DFT results

formula & space group & method & calculated band gap [eV] \\
\hline
monoclinic Li3PbI5 & Cm & HSE06 hybrid DFT & 2.74 \\